Computed values

According to r2SCAN+SOC, ZnMg$_{2}$CaF$_{8}$ (Cmmm, No. 65) has a VB spin splitting of 0.00 meV, a spin-splitting parameter α of the valence band of 0.00 eV Å, a spin splitting Δ$_{CB}$ of 0.00 meV and a k-linear conduction-band spin-splitting coefficient of 0.00 eV Å.
According to r2SCAN+SOC, La$_{2}$P$_{3}$N$_{7}$ (C2/c, No. 15) has a VB spin splitting of 0.00 meV, a spin-splitting parameter α of the valence band of 0.00 eV Å, a spin splitting Δ$_{CB}$ of 0.00 meV and a k-linear conduction-band spin-splitting coefficient of 0.00 eV Å.
According to r2SCAN+SOC, C$_{12}$H$_{11}$NO$_{3}$ (P-1, No. 2) has a VB spin splitting of 0.00 meV, a spin-splitting parameter α of the valence band of 0.00 eV Å, a spin splitting Δ$_{CB}$ of 0.00 meV and a k-linear conduction-band spin-splitting coefficient of 0.00 eV Å.
According to r2SCAN+SOC, TiNpAgO$_{6}$ (P-31c, No. 163) has a VB spin splitting of 0.00 meV, a spin-splitting parameter α of the valence band of 0.00 eV Å, a spin splitting Δ$_{CB}$ of 0.00 meV and a k-linear conduction-band spin-splitting coefficient of 0.00 eV Å.
At the r2SCAN+SOC level, Ag$_{5}$NaCl$_{6}$ (C2/m, No. 12) shows a VB spin splitting of 0.00 meV, a spin-splitting parameter α of the valence band of 0.00 eV Å, a spin splitting Δ$_{CB}$ of 0.00 meV and a k-linear conduction-band spin-splitting coefficient of 0.00 eV Å.
According to r2SCAN+SOC, Sr2SeAt2 (P-3m1) has a VB spin splitting of 0.00 meV, a spin-splitting parameter α of the valence band of 0.00 eV Å, a spin splitting Δ$_{CB}$ of 0.00 meV and a k-linear conduction-band spin-splitting coefficient of 0.00 eV Å.
According to r2SCAN+SOC, C$_{4}$H$_{12}$N$_{2}$O$_{10}$Se$_{2}$V$_{2}$ (P2$_{1}$/c, No. 14) has a VB spin splitting of 0.00 meV, a spin-splitting parameter α of the valence band of 0.00 eV Å, a spin splitting Δ$_{CB}$ of 0.00 meV and a k-linear conduction-band spin-splitting coefficient of 0.00 eV Å.
According to r2SCAN+SOC, C$_{16}$H$_{13}$BrN$_{2}$O$_{4}$S (P-1, No. 2) has a VB spin splitting of 0.00 meV, a spin-splitting parameter α of the valence band of 0.00 eV Å, a spin splitting Δ$_{CB}$ of 0.00 meV and a k-linear conduction-band spin-splitting coefficient of 0.00 eV Å.
According to r2SCAN+SOC, Al$_{4}$As$_{2}$O$_{9}$ (Pbam, No. 55) has a VB spin splitting of 0.00 meV, a spin-splitting parameter α of the valence band of 0.00 eV Å, a spin splitting Δ$_{CB}$ of 0.00 meV and a k-linear conduction-band spin-splitting coefficient of 0.00 eV Å.
According to r2SCAN+SOC, C$_{8}$H$_{16}$BaN$_{4}$O$_{9}$S$_{2}$ (P-1, No. 2) has a VB spin splitting of 0.00 meV, a spin-splitting parameter α of the valence band of 0.00 eV Å, a spin splitting Δ$_{CB}$ of 0.00 meV and a k-linear conduction-band spin-splitting coefficient of 0.00 eV Å.
At the r2SCAN+SOC level, SnCd$_{2}$Br$_{6}$ (C2/m, No. 12) shows a VB spin splitting of 0.00 meV, a spin-splitting parameter α of the valence band of 0.00 eV Å, a spin splitting Δ$_{CB}$ of 0.00 meV and a k-linear conduction-band spin-splitting coefficient of 0.00 eV Å.
At the r2SCAN+SOC level, C10H10BaO8S2 (C2/c) shows a VB spin splitting of 0.00 meV, a spin-splitting parameter α of the valence band of 0.00 eV Å, a spin splitting Δ$_{CB}$ of 0.00 meV and a k-linear conduction-band spin-splitting coefficient of 0.00 eV Å.
At the r2SCAN+SOC level, Ag$_{3}$LaF$_{6}$ (P2$_{1}$/c, No. 14) shows a VB spin splitting of 0.00 meV, a spin-splitting parameter α of the valence band of 0.00 eV Å, a spin splitting Δ$_{CB}$ of 0.00 meV and a k-linear conduction-band spin-splitting coefficient of 0.00 eV Å.
According to r2SCAN+SOC, SnTl$_{2}$O$_{3}$ (Pnma, No. 62) has a VB spin splitting of 0.00 meV, a spin-splitting parameter α of the valence band of 0.00 eV Å, a spin splitting Δ$_{CB}$ of 0.00 meV and a k-linear conduction-band spin-splitting coefficient of 0.00 eV Å.
At the r2SCAN+SOC level, ScPtF$_{7}$ (P2$_{1}$/c, No. 14) shows a VB spin splitting of 0.00 meV, a spin-splitting parameter α of the valence band of 0.00 eV Å, a spin splitting Δ$_{CB}$ of 0.00 meV and a k-linear conduction-band spin-splitting coefficient of 0.00 eV Å.
At the r2SCAN+SOC level, Pb2MgTeO6 (Fm-3m) shows a VB spin splitting of 0.00 meV, a spin-splitting parameter α of the valence band of 0.00 eV Å, a spin splitting Δ$_{CB}$ of 0.00 meV and a k-linear conduction-band spin-splitting coefficient of 0.00 eV Å.
According to r2SCAN+SOC, CdCsPO$_{4}$ (P2$_{1}$, No. 4) has a VB spin splitting of 0.00 meV and a spin splitting Δ$_{CB}$ of 0.00 meV.
At the r2SCAN+SOC level, CuLu$_{3}$O$_{6}$ (P-1, No. 2) shows a VB spin splitting of 0.00 meV, a spin-splitting parameter α of the valence band of 0.00 eV Å, a spin splitting Δ$_{CB}$ of 0.00 meV and a k-linear conduction-band spin-splitting coefficient of 0.00 eV Å.
According to r2SCAN+SOC, MgGe$_{2}$O$_{5}$ (C2/c, No. 15) has a VB spin splitting of 0.00 meV, a spin-splitting parameter α of the valence band of 0.00 eV Å, a spin splitting Δ$_{CB}$ of 0.00 meV and a k-linear conduction-band spin-splitting coefficient of 0.00 eV Å.
At the r2SCAN+SOC level, NiS$_{6}$Br$_{2}$ (P-1, No. 2) shows a VB spin splitting of 0.00 meV, a spin-splitting parameter α of the valence band of 0.00 eV Å, a spin splitting Δ$_{CB}$ of 0.00 meV and a k-linear conduction-band spin-splitting coefficient of 0.00 eV Å.
According to r2SCAN+SOC, C$_{13}$H$_{14}$Br$_{2}$Ti (C2/c, No. 15) has a VB spin splitting of 0.00 meV, a spin-splitting parameter α of the valence band of 0.00 eV Å, a spin splitting Δ$_{CB}$ of 0.00 meV and a k-linear conduction-band spin-splitting coefficient of 0.00 eV Å.
According to r2SCAN+SOC, K6H2ICl3 (C2/m) has a VB spin splitting of 0.00 meV, a spin-splitting parameter α of the valence band of 0.00 eV Å, a spin splitting Δ$_{CB}$ of 0.00 meV and a k-linear conduction-band spin-splitting coefficient of 0.00 eV Å.
According to r2SCAN+SOC, CdYCsTe$_{3}$ (Cmcm, No. 63) has a VB spin splitting of 0.00 meV, a spin-splitting parameter α of the valence band of 0.00 eV Å, a spin splitting Δ$_{CB}$ of 0.00 meV and a k-linear conduction-band spin-splitting coefficient of 0.00 eV Å.
At the r2SCAN+SOC level, C12H19Ga (P-1) shows a VB spin splitting of 0.00 meV, a spin-splitting parameter α of the valence band of 0.00 eV Å, a spin splitting Δ$_{CB}$ of 0.00 meV and a k-linear conduction-band spin-splitting coefficient of 0.00 eV Å.